crystal, case, method, electronic dielectric constant with a scissor shift to the HSE06 band gap, ε_static (Eg widened to the HSE06 value)
3R-molybdenum(IV) selenide, carriers: electrons, "PBEsol, with the gap widened to HSE06's", 12.0, 12.4